Ba4(O2)Br6 (space group P6_3mc, #186), temperature: 300
functional: r²SCAN+rVV10
phonon thermal conductivity κph in the direction where it is highest, from the Boltzmann equation with r2SCAN at 300 K: 0.57 W/(m K)
average LTC at 300 K excluding isotope scattering, from r2SCAN Boltzmann transport calculations: 0.56 W/(m K)
relative weight of four-phonon processes in the scattering of heat-conducting phonons at 300 K (r2SCAN Boltzmann transport): 10 %
MFP below which phonons contribute 50% of κ_lat at 300 K (r²SCAN, BTE): 12.0 nm

aluminum niobate (AlNbO4) (space group I4_1md, #109), temperature: 300
functional: DFT-r2SCAN
phonon thermal conductivity κph in the direction where it is highest, from the Boltzmann equation with r2SCAN at 300 K: 6.89 W/(m K)
minimum over directions of the lattice thermal conductivity κl at 300 K from r2SCAN Boltzmann transport: 5.19 W/(m K)
r2SCAN Boltzmann-transport lattice thermal conductivity anisotropy (highest/lowest direction) at 300 K: 1.33
average LTC at 300 K excluding isotope scattering, from r2SCAN Boltzmann transport calculations: 6.32 W/(m K)
mean relative spectral width of the phonon modes at 300 K from Boltzmann transport theory at the r²SCAN level: 3.5 %
coherence fraction κC/(κP + κC) at 300 K from r2SCAN BTE calculations: 11 %

beryllium hydride (BeH2) (space group I-42d, #122), temperature: 300
functional: DFT-r2SCAN
phonon thermal conductivity κph in the direction where it is highest, from the Boltzmann equation with r2SCAN at 300 K: 23.41 W/(m K)
average LTC at 300 K excluding isotope scattering, from r2SCAN Boltzmann transport calculations: 22.52 W/(m K)
relative weight of four-phonon processes in the scattering of heat-conducting phonons at 300 K (r2SCAN Boltzmann transport): 29 %
MFP below which phonons contribute 50% of κ_lat at 300 K (r²SCAN, BTE): 18.5 nm
lattice thermal conductivity along the a axis at 300 K from the Boltzmann transport equation with r2SCAN: 23.41 W/(m K)
κL along b at 300 K (r2SCAN, phonon BTE): 23.41 W/(m K)

stibiocolumbite (NbSbO4), temperature: 300
functional: DFT-r2SCAN
phonon thermal conductivity κph in the direction where it is highest, from the Boltzmann equation with r2SCAN at 300 K: 2.44 W/(m K)
average LTC at 300 K excluding isotope scattering, from r2SCAN Boltzmann transport calculations: 1.94 W/(m K)
relative weight of four-phonon processes in the scattering of heat-conducting phonons at 300 K (r2SCAN Boltzmann transport): 18 %
MFP below which phonons contribute 50% of κ_lat at 300 K (r²SCAN, BTE): 5.7 nm